Simulation summary

RPBE predicts that C at the coincidence interface of Cu(111) with C-terminated 3C-SiC(-1-1-1) (one impurity atom per 0.72 nm², near-coincidence match of 13:9 surface cells, in-plane rotation 13.9°, misfit accommodated by straining SiC -1.4% and -1.4%) (remark: not checked against measurements; an idealized interface, with no sites tried inside the SiC) has a segregation energy from an interstitial site in bulk Cu (negative if bound) (most stable site) of -0.63 eV.
GGA-PBEsol predicts that nitrogen at the coincidence-lattice interface between the (001) faces of Cu and TiN (one impurity atom per 0.83 nm², near-coincidence match of 13:9 surface cells, in-plane rotation 33.7°, misfit accommodated by straining TiN 1.5% and 1.5%) (remark: not checked against measurements; an idealized interface, with no sites tried inside the TiN) has a segregation energy from an interstitial site in bulk Cu (negative if bound) (most stable site) of -1.52 eV.
RPBE gives C at the coincidence-site interface formed by joining Cu(111) to Mo(110) (one solute atom per 1.11 nm², with Mo strained 0.3% and -1.7% to fit a 10:8 surface-cell match at 5.3° rotation) (remark: not checked against measurements; an idealized interface, with no sites tried inside the Mo) a segregation energy from an interstitial site in bulk Cu (negative if bound) (most stable site) of -2.03 eV.
r²SCAN gives B at the Cu/α-Al$_2$O$_3$ coincidence phase boundary, (111) plane of Cu against the Al-terminated (0001) plane of α-Al$_2$O$_3$ (substituting on the most compressed Cu site, one solute atom per 0.72 nm², matched at 13:4 surface cells, rotated by 13.9°, Al$_2$O$_3$ strained by -4.2% and -4.2%) (remark: not checked against measurements; an idealized interface, with no sites tried inside the Al2O3; the cell's two interfaces act on each other across the thin layer; an atom of the other material was displaced; the solute relaxes over 1 Å off that site) a segregation energy from an interstitial site in bulk Cu (negative if bound) of -4.97 eV.